First-principles data

Pt_W substitutional defect in amorphous WN, site average by r2SCAN meta-GGA (remark: not checked against measurements; a learned potential made the glass; some hops end in hardly any well; some hops differ from the host atom's; some hops don't start from their lowest state; sites were chosen for an easy hop of the host's atom) → difference in vacancy-mediated diffusion activation energy from W self-diffusion, taken as barrier difference less vacancy binding energy -0.26 eV
Pt on W's site in amorphous W2N, mean over sites by RPBE on r2SCAN geometries (remark: not checked against measurements; a learned potential made the glass; some hops end in hardly any well; some hops differ from the host atom's; sites were chosen for an easy hop of the host's atom) → difference in vacancy-mediated diffusion activation energy from W self-diffusion, taken as barrier difference less vacancy binding energy -0.61 eV
Rh on W's site in amorphous Ni55W45, mean over sites by r2SCAN meta-GGA (remark: this method missed its lab check; a learned potential made the glass; only 1 site gave a value; sites were chosen for an easy hop of the host's atom) → difference in vacancy-mediated diffusion activation energy from W self-diffusion, taken as barrier difference less vacancy binding energy -0.49 eV